Simulation summary

According to PBE+D3(BJ), TaMoSe4 (tantalum molybdenum selenide) in Cm, monoclinic has an a-axis length of 12.54 Å, a unit cell dimension b of 3.358 Å, a cell length c of 5.825 Å, a D_calc of 8.123 g/cm3, an average distance from each atom to its closest neighbor of 2.550 Å and an angle β between the conventional lattice vectors a and c of 98.76 deg.
According to rev-vdW-DF2, ordered Sn0.5Ge0.5Sb2Te4 in P2/m, monoclinic has an a-axis length of 7.529 Å, a unit cell dimension b of 4.331 Å, a cell length c of 14.00 Å, a D_calc of 6.282 g/cm3, an average distance from each atom to its closest neighbor of 3.031 Å and an angle β between the conventional lattice vectors a and c of 100.3 deg.